Simulation summary

Calculations on the reaction In(CH3)2* → InCH3* + CH3* (decomposition of an adsorbed fragment; the group's CH3 moves to a surface Ge atom that is three or more bonds from its site, and its In atom bonds to a surface Ge atom that is two bonds from its site) at the two atoms of one dimer (Ge-In(CH3)2 and Ge-CH3) on otherwise clean germanium (001)-(2×1) surface (lateral cell area of 2.56 nm²) with r2SCAN+rVV10 (remark: this method missed its lab check on barriers; the reference surface relaxed to a lower form) yield an activation barrier of 0.56 eV and a reverse barrier of 1.34 eV.
Calculations on the etch step (*O)3Si(OH) + HF(g) + NH3(g) → (*O)3SiF + H2O(g) + NH3(g) (HF replacing OH, with NH3 as the proton's relay) on α-quartz SiO2(10-10) with 7.6 vicinal silanols per nm² (1.31 nm² slab model) with HSE06-D3(BJ)//r2SCAN+rVV10 with a CCSD(T) cluster correction (remark: r2SCAN+rVV10 missed its lab check on barriers; a higher saddle may lie on the way; a proton is already shared or passed in the adsorbed state; the saddle covers only a later part of the step) yield an activation barrier (from the adsorbed state) of 1.23 eV and an overall barrier (largest rise from any state to a later one, desorption included) of 1.56 eV.
With rev-vdW-DF2//r2SCAN+rVV10, we obtain for the etch step (*Si)3Si(OH) + HF(g) + HF(g) → (*Si)2SiF(OH) + *SiH + HF(g) (HF breaking the Si-Si back bond, with a second HF as the proton's relay) on OH-Si(111) (every atop Si site bearing one OH) (1.15 nm² slab model) (remark: r2SCAN+rVV10 missed its lab check on barriers) an activation barrier (from the adsorbed state) of 1.99 eV, a transition-state energy (relative to the separated reactants) of 0.37 eV and a reverse barrier (from the adsorbed products) of 1.35 eV.
Calculations on the etch step (*N)3Si(NH2) + HCl(g) → (*N)3SiCl + NH3(g) (HCl replacing NH2) on amorphous Si3N4 with NH2 and NH surface densities of 4.3 and 4.3 nm⁻² (Si site, reactant r(Si-N) = 1.72, 1.75, 1.77, 1.77 Å, rupture of the 1.72 Å bond, A_cell = 1.16 nm²) with r2SCAN+rVV10 (remark: this method missed its lab check on barriers; a higher saddle may lie on the way; its edge-sharing tetrahedra may be unusually reactive; one patch of a glass that a learned potential made; one site of one small amorphous model; the saddle covers only a later part of the step; the surface is metastable, as it has a lower form) yield an activation barrier (from the adsorbed state) of 1.81 eV and a transition-state energy (relative to the separated reactants) of 0.45 eV.
Calculations on the ligand transfer F* + Zn(CH3)2 → CH3* + ZnF(CH3), which hands CH3 to a top Al atom (originally bonded to 5 F) on five-coordinate site of α-AlF3(01-12) (A = 1.92 nm² per surface cell) with ωB97M-V//r2SCAN+rVV10 (remark: r2SCAN+rVV10 missed its lab check on barriers; no saddle was found) yield an activation barrier (from the adsorbed state) of 2.75 eV.
With rev-vdW-DF2//r2SCAN+rVV10, we obtain for the reaction GeCl4(g) → GeCl3* + Cl* (dissociative adsorption; GeCl3 goes to the Sn atom and Cl to the Ge atom) at neighbouring atoms of two dimers in one row (bare Ge and bare Sn) on Ge(001)-(2×1):H surface, apart from the reacting sites (lateral cell area of 2.56 nm²) (remark: r2SCAN+rVV10 missed its lab check on barriers; a lower path may exist) an activation barrier (from the adsorbed state) of 0.28 eV, a transition-state energy (relative to the separated reactants) of -0.14 eV, a reverse barrier of 1.93 eV and an overall barrier (largest rise from any state to a later one) of 0.28 eV.
Calculations on the reaction O-H* + (O)2AlEt* → (O)3Al* + C2H6 (later ligand exchange; following O-H* + AlEt3 → O-AlEt2* + C2H6 and then O-H* + O-AlEt2* → (O)2AlEt* + C2H6; the grafted Al is bonded to two O and one OH of the surface) on hydroxylated alpha-Al2O3 (0001) surface with 15.3 bridging OH groups per square nanometre (lateral cell area of 1.37 nm²) with HSE06-D3(BJ)//r2SCAN+rVV10 (remark: r2SCAN+rVV10 missed its lab check on barriers) yield an activation barrier of 1.09 eV and a reverse barrier (from the adsorbed products) of 1.45 eV.
With HSE06-D3(BJ)//r2SCAN+rVV10, we obtain for the reaction AsH2C(CH3)3(g) + CH3* → AsHC(CH3)3* + CH4(g) (exchange with a surface group; the molecule's H atom bonds to the surface group's C atom, and the rest of the molecule stays on the surface) at a surface Ga atom at the trench's edge on β2 phase of the otherwise clean GaAs(001)-(2×4) surface (next to an H-covered As atom, in-plane cell area 2.55 nm²) (remark: not checked against measurements) an activation barrier (from the adsorbed state) of 1.60 eV, a transition-state energy (relative to the separated reactants) of 0.26 eV and a reverse barrier (from the adsorbed products) of 1.11 eV.
With rev-vdW-DF2//r2SCAN+rVV10, we obtain for the etch step *In + *AsH2 + HBr(g) → *In-Br + AsH3(g) (HBr turning AsH2 into AsH3; once the site has reacted with 2 HBr) on clean InAs(110) surface (1.57 nm² slab model) (remark: not checked against measurements; a higher saddle may lie on the way; a lower path may exist; the saddle covers only a later part of the step) an activation barrier (from the adsorbed state) of 0.49 eV and a transition-state energy (relative to the separated reactants) of -0.05 eV.
With r2SCAN+rVV10, we obtain for the etch step (*Ge)2(*SiCl)GeCl → (*Ge)2GeCl2 + *Si (Cl moving from its neighbour; once the site has reacted with 1 Cl2) on bare p(2×2)-reconstructed Si0.5Ge0.5(100) with buckled dimers (1.22 nm² slab model) (remark: this method missed its lab check on barriers; one random arrangement of the alloy) an activation barrier of 2.03 eV.
Calculations on the etch step (*O)2Si(OH)2 + H2O(g) + H2O(g) → (*O)Si(OH)3 + *OH + H2O(g) (H2O breaking the Si-O back bond, with a second H2O as the proton's relay; once the site has reacted with 1 H2O) on amorphous Si2N2O with 1.7 NH2, 3.4 OH and 3.4 NH per nm² (at the Si that starts bonded to O at 1.61, O at 1.62, O at 1.64 and O at 1.65 Å, whose 1.65 Å bond breaks, 1.18 nm² cell) with HSE06-D3(BJ)//r2SCAN+rVV10 (remark: r2SCAN+rVV10 missed its lab check on barriers; a higher saddle may lie on the way; its edge-sharing tetrahedra may be unusually reactive; one patch of a glass that a learned potential made; one site of one small amorphous model; the reference surface relaxed to a lower form; the surface is metastable, as it has a lower form) yield an activation barrier (from the adsorbed state) of 1.42 eV, a transition-state energy (relative to the separated reactants) of 0.08 eV and a reverse barrier (from the adsorbed products) of 1.22 eV.